formula; space group; system; theory; low-frequency dielectric constant
SrNiTeO6; P312; under biaxial strain of +3.6% in the (0001) plane, other dimensions fixed; r2SCAN; 11
Ca3AlGa2Si2NbO14; C2; +1% axial strain in the [100] direction; r2SCAN; 20
AuSbS2; P-1; -; r2SCAN; 15
Mg3ZnTe4; P-43m; +3% biaxial strain parallel to (111); PBEsol; 9